{"compound": "C", "system": "N substituting for C in a sheet, 1 in 32", "method": "r2SCAN+rVV10", "remark": "doubtful", "WF [eV]": 3.46}